Simulation summary

Crystal & Symmetry & Case & Functional & Average distance between Pd and its 5 nearest neighbours [Å] \\
\hline
La$_2$PdPtGe$_4$ & Amm2, No. 38 & 1 + 1 superlattice & r²SCAN & 2.519 \\